Computed values

With HISS, we obtain for H_i-Al_Hf in monoclinic hafnium oxide in P2_1/c (net magnetization 1 μB (q = -1), 0 μB (q = -2), metastable geometry for q = -2) (remark: one charge is never the lowest (negative U); a lower electronic state was found; depends on the cell's size; such values missed their lab check) a vertical photoionisation energy for electron release from charge state -2 of 0.96 eV.